* Bi4P2Te5Se [P3m1]: optB88-vdW (remark: doubtful: the gap is so narrow that the bands may be crossed or inverted) calculated direct gap Eg,dir 0.080 eV
* GaInPSb [R3m]: GGA-PBEsol single-crystal elastic constant C44 26.71 GPa, Poisson's ratio νH in the Hill approximation 0.273, calculated Vickers hardness (empirical relation) 4.715 GPa, longitudinal wave speed cL in a polycrystal 4.380 km/s, polycrystalline shear wave velocity 2.450 km/s, Debye temperature from elastic wave velocities 270.9 K
* B8N6PAs [Pmm2]: GFN1-xTB (tight binding) cell volume per atom 10.1 Å3/atom
* Nb2TiHfN4 [Pmm2]: GGA-PBEsol density of states N(E) averaged over approximately EF ± 0.2 eV 0.428 states/eV per atom
* HgSbSeS2, sheet, +3.2% biaxial strain in its plane: GGA-PBEsol calculated direct gap Eg,dir 1.217 eV
* NbTa3S4Se4 [P3m1]: optB88-vdW (remark: doubtful) density of states N(E) averaged over approximately EF ± 0.4 eV 0.667 states/eV per atom
* AlGaCu2Se4 [I-4]: GGA-PBE reciprocal of the direction-averaged inverse hole effective mass 0.215 m₀
* GaIn2Cu3O6 [C2/m]: GGA-PBE (remark: doubtful) reciprocal of the direction-averaged inverse hole effective mass 2.878 m₀
* Ti2Lu2O7 [Fd-3m], on the lattice of Lu2Hf2O7: DFT-LDA calculated direct gap Eg,dir 2.525 eV
* ordered Ge0.9Si0.1 [R3m], -3.6% biaxial strain in the (0001) plane: Tersoff (force field) E(ε) − E(0) 36.24 meV/atom, average of the two in-plane principal stresses (tension taken as positive) -7.563 GPa
* ordered Zr0.5Hf0.5O2 [P-4m2], on the lattice of ZrTiO4: PW91 calculated Eg 4.38 eV
* ZnCu2Ga [P4/mmm]: GGA-PBE Debye temperature from elastic wave velocities 255.6 K